F-43m CuBr(110) on Fd-3m Si(100), fit 2; r²SCAN+rVV10; shortest nearest-neighbour distance across the interface 2.29 angstrom
Fm-3m Ag(100) on P4mm BaTiO3(100); r²SCAN+rVV10; shortest nearest-neighbour distance across the interface 2.39 angstrom; interface dipole 0.0472 eV
tetragonal MoSi2(110)/tetragonal Si3Ge(110) [diamond structure (100)]; r²SCAN+rVV10; shortest nearest-neighbour distance across the interface 2.39 angstrom; interface dipole -0.437 eV
tetragonal NbGa3(001)/monoclinic YTaO4(001), coincidence cell 3; r²SCAN+rVV10; shortest nearest-neighbour distance across the interface 2.12 angstrom; interface dipole 0.139 eV
hexagonal SrPd5(10-10)/rhombohedral KLuS2(10-14); r²SCAN+rVV10; shortest nearest-neighbour distance across the interface 2.28 angstrom; interface dipole 1.50 eV
Pm-3m RuAl(100) on R-3m LaCuO2(01-12); r²SCAN+rVV10; shortest nearest-neighbour distance across the interface 2.03 angstrom; interface dipole 1.08 eV
hexagonal Nb2GaC(0001)/rhombohedral BaTiO3(11-20); r²SCAN+rVV10; shortest nearest-neighbour distance across the interface 2.14 angstrom; interface dipole 1.15 eV
Pm-3m HoTl(100) on Ia-3d Y3Al5O12(100); r²SCAN+rVV10; shortest nearest-neighbour distance across the interface 2.17 angstrom; interface dipole 1.02 eV
Cmmm Ta5B6(010) on F-43m HfPdSn(100); r²SCAN+rVV10; shortest nearest-neighbour distance across the interface 2.11 angstrom
cubic Au(111)/hexagonal TlInS2(0001); r²SCAN+rVV10; shortest nearest-neighbour distance across the interface 2.86 angstrom; interface dipole 1.41 eV
hexagonal YCu5(10-10)/monoclinic Ni3Sn4(100); r²SCAN+rVV10; shortest nearest-neighbour distance across the interface 2.42 angstrom
cubic Ni(100)/cubic RuSi(100); r²SCAN+rVV10; shortest nearest-neighbour distance across the interface 2.25 angstrom; interface dipole 0.480 eV